DFT results

cubic yttrium oxide, N at the O position ($\mathrm{N_{O}}$), total magnetic moment 1 μB for q = +4 and 2 μB for q = +3, metastable configuration at q = +3
functional: DD-r2SCAN + one-dimensional multiphonon theory with HSE06 coupling
remark: it has rearranged away from the named sites; one charge is never the lowest (negative U); from an extrapolated curve; other routes probably dominate; such values missed their lab check badly, and real capture can be far faster
direct NMP electron capture cross section, 300 K, charge state +4: 2.5e-23 cm²

hexagonal La2O3 in P-3m1, Ge on La's site, net spin 1 μB at charge 0 and 0 μB at charge -1, in a metastable form at charge 0
functional: DD-r2SCAN + one-dimensional multiphonon theory with HSE06 coupling
remark: one charge is never the lowest (negative U); depends on where the coupling is taken; such values missed their lab check badly, and real capture can be far faster
direct NMP electron capture cross section, 300 K, charge state 0: 2.4e-22 cm²

HZO (HfZrO$_{4}$) in Pc, La-vacancy pair ($\mathrm{La_{Zr}}$–$\mathrm{v_{O}}$), O site, 1 Hf + 2 Zr neighbours at a mean 2.11 Å, net moment 1 μB at charge -2 and 0 μB at charge -3
functional: r2SCAN + one-dimensional multiphonon theory with HSE06 coupling
remark: one charge is never the lowest (negative U); such values missed their lab check badly, and real capture can be far faster
direct NMP electron capture cross section, 300 K, charge state -2: 6.7e-21 cm²

bixbyite indium oxide, Ga-vacancy pair ($\mathrm{Ga_{In}}$–$\mathrm{v_{In}}$), In sites with 6 O ligands, mean bond length 2.19 Å, and 6 O ligands, mean bond length 2.19 Å, net spin moment 3 μB when the charge is +2 and 2 μB when it is +1
functional: DD-r2SCAN + one-dimensional multiphonon theory with HSE06 coupling
remark: the same atoms are lower as another defect; from an extrapolated curve; other routes probably dominate; such values missed their lab check badly, and real capture can be far faster
direct NMP electron capture cross section, 300 K, charge state +2: 2.4e-18 cm²